Calculated properties

| compound | functional | result |
|---|---|---|
| junction between In₀.₂₅Ga₀.₇₅As₀.₃₁₂₅Sb₀.₆₈₇₅ and Ga₀.₃₁₂₅Al₀.₆₈₇₅Sb, pseudomorphic on InAs(001) | HSE06 + spin-orbit coupling | ΔEc (second layer relative to the first layer) 0.791 eV; ΔEv (first layer relative to the second layer) 0.171 eV; calculated Eg(first layer) 0.336 eV; calculated Eg(second layer) 1.30 eV |
| In0.6875Ga0.3125As/In0.75Ga0.25As0.5P0.5 on In0.75Al0.25As(001) | HSE06 + spin-orbit coupling | ΔEc (second layer relative to the first layer) 0.231 eV; ΔEv (first layer relative to the second layer) 0.150 eV; calculated Eg(first layer) 0.405 eV; calculated Eg(second layer) 0.786 eV |
| junction between In₀.₁₈₇₅Ga₀.₈₁₂₅As₀.₆₈₇₅Sb₀.₃₁₂₅ and In₀.₁₈₇₅Al₀.₈₁₂₅As₀.₇₅Sb₀.₂₅, pseudomorphic on InP(001) | HSE06 + spin-orbit coupling | ΔEc (second layer relative to the first layer) 0.646 eV; ΔEv (first layer relative to the second layer) 0.416 eV; calculated Eg(first layer) 0.569 eV; calculated Eg(second layer) 1.63 eV |
| junction between β-Ga2O3 and β-In0.25Al0.75GaO3, pseudomorphic on β-In0.25Al0.75GaO3(−201) | a dielectric-dependent hybrid + spin-orbit coupling | ΔEc (second layer relative to the first layer) 0.546 eV; calculated Eg(first layer) 5.04 eV; calculated Eg(second layer) 5.52 eV |
| junction between In₀.₂₅Ga₀.₇₅As₀.₄₃₇₅P₀.₅₆₂₅ and AlP₀.₆₈₇₅As₀.₃₁₂₅, pseudomorphic on GaAs(001) | HSE06 + spin-orbit coupling | ΔEc (second layer relative to the first layer) -0.268 eV; ΔEv (first layer relative to the second layer) 0.550 eV; calculated Eg(first layer) 1.60 eV; calculated Eg(second layer) 1.88 eV |
| junction between β-Ga₂O₃ and β-In₀.₅Al₁.₅O₃, pseudomorphic on β-Ga₂O₃(010) | a dielectric-dependent hybrid + spin-orbit coupling | ΔEc (second layer relative to the first layer) 0.812 eV; calculated Eg(first layer) 5.04 eV; calculated Eg(second layer) 6.08 eV |
| In0.0625Ga0.9375As/AlP on In0.03Al0.97P(110) | HSE06 + spin-orbit coupling | ΔEc (second layer relative to the first layer) -0.301 eV; ΔEv (first layer relative to the second layer) 1.37 eV; calculated Eg(first layer) 1.17 eV; calculated Eg(second layer) 2.24 eV |
| junction between Ga₀.₈₇₅In₀.₁₂₅N and Ga₀.₈₁₂₅Al₀.₁₈₇₅N, pseudomorphic on GaN(0001) | HSE06 + spin-orbit coupling | ΔEc (second layer relative to the first layer) 0.551 eV; calculated Eg(first layer) 2.75 eV; calculated Eg(second layer) 3.57 eV |